r2SCAN+rVV10 run on rock salt Al0.75Sc0.25N with O on 12.5% of the anion sites and compensating vacancies on 4.17% of the cation sites, stress-free, one quasi-random Al34Sc12N42O6 cell finished: ECN(Al) = 5.8, mean bond length of aluminum atoms = 2.039 Å, ECN(Sc) = 5.9, mean bond length of scandium atoms = 2.146 Å, ECN(N) = 5.7, mean bond length of nitrogen atoms = 2.065 Å
r2SCAN+rVV10 run on wurtzite AlN with Sc on 16.7% of the cation sites, (0001) film at -3% biaxial strain, one quasi-random Al40Sc8N48 cell finished: ECN(Al) = 4.0, mean bond length of aluminum atoms = 1.873 Å, ECN(Sc) = 4.0, mean bond length of scandium atoms = 2.036 Å, ECN(N) = 3.9, mean bond length of nitrogen atoms = 1.890 Å
r2SCAN+rVV10 run on layered hexagonal phase of AlN with a boron cation fraction of 4.17%, constrained to stay flat, in-plane cell vectors of the wurtzite phase's (0001) plane scaled by -2% biaxial strain, one special quasi-random Al₄₆B₂N₄₈ cell finished: ECN(Al) = 3.3, mean bond length of aluminum atoms = 1.774 Å, ECN(B) = 3.0, mean bond length of boron atoms = 1.462 Å, ECN(N) = 3.1, mean bond length of nitrogen atoms = 1.744 Å
r2SCAN+rVV10 run on layered hexagonal (held flat) AlN with Lu on 8.33% of the cation sites, clamped to the wurtzite phase's (0001) plane at 0% biaxial strain, one quasi-random Al44Lu4N48 cell finished: ECN(Al) = 3.5, mean bond length of aluminum atoms = 1.829 Å, ECN(Lu) = 4.4, mean bond length of lutetium atoms = 2.097 Å, ECN(N) = 3.4, mean bond length of nitrogen atoms = 1.837 Å